{"compound": "gaseous AlCl2(NHtBu)", "system": "name: (tert-butylamido)dichloroaluminium", "method": "ωB97M-V//ωB97X-D3(BJ)", "weight of Al-centered 3s orbitals in the relaxed anion's excess-electron orbital [%]": 34, "weight of Al-centered 3p orbitals in the relaxed anion's excess-electron orbital [%]": 32, "weight of Cl-centered 3p orbitals in the relaxed anion's excess-electron orbital [%]": 15, "weight of N-centered 2p orbitals in the relaxed anion's excess-electron orbital [%]": 5, "proportion of the added electron's orbital lying outside the occupied shells of the free atoms at the optimized anion geometry [%]": 9, "excess-electron orbital RMS radius (optimised anion) [Å]": 2.1}
{"compound": "gaseous AlMe(NHMe)", "system": "name: methyl(methylamido)aluminium", "method": "ωB97M-V//ωB97X-D3(BJ)", "weight of Al-centered 3s orbitals in the relaxed anion's excess-electron orbital [%]": 38, "weight of Al-centered 3p orbitals in the relaxed anion's excess-electron orbital [%]": 34, "weight of C-centered 2p orbitals in the relaxed anion's excess-electron orbital [%]": 9, "weight of H-centered 1s orbitals in the relaxed anion's excess-electron orbital [%]": 5, "proportion of the added electron's orbital lying outside the occupied shells of the free atoms at the optimized anion geometry [%]": 9, "excess-electron orbital RMS radius (optimised anion) [Å]": 2.2}